First-principles data

## ZnBa2O3 (space group C2/c, no. 15)
DD-r2SCANH with spin-orbit coupling results
excess of the least direct gap over the band gap by DD-r2SCANH: 0.02 eV

## stannite CdCu2SiTe4 (space group I-42m, no. 121)
r²SCAN results
lattice thermal conductivity along a at 300 K by the Boltzmann equation in r2SCAN: 5.28 W/(m K)
lattice thermal conductivity along b at 300 K by the Boltzmann equation in r2SCAN: 5.28 W/(m K)
lattice thermal conductivity along c at 300 K by the Boltzmann equation in r2SCAN: 4.12 W/(m K)
free path beyond which half of the heat is carried at 300 K by the Boltzmann equation in r2SCAN: 114.2 nm
mean lattice thermal conductivity with one isotope of each element at 300 K by the Boltzmann equation in r2SCAN: 4.97 W/(m K)
share of the heat-carrying phonons' scattering that is by four-phonon collisions at 300 K by the Boltzmann equation in r2SCAN: 17.0 %

## GaMn2B2 (space group Cmmm, no. 65)
r²SCAN results
density: 6.72 g/cm³
energy above competing phases: 89 meV/atom
cohesive energy: 4.62 eV/atom
states at Fermi level: 0.29 per eV per atom

## SbCl3F2 (space group I-4)
r2SCAN+D4 results
density: 3.01 g/cm³
energy above competing phases: -5 meV/atom

## InBa2SbTe5 (space group Pnma, no. 62)
HSE06 results
theoretical least direct gap: 1.38 eV
theoretical band gap with spin-orbit coupling: 1.17 eV

## Ti4SiC2 (space group Cmcm, no. 63)
anisotropic Eliashberg theory in r2SCAN results
superconducting temperature by anisotropic Eliashberg theory in r2SCAN: 0.0 K

## MnMgN2 (space group R-3m, no. 166)
r²SCAN results
volume: 9.0 Å³ per atom

## BiAg2Y5 (space group I4/mcm, no. 140), (114) surface plane
r²SCAN results
surface energy: 1.04 J/m²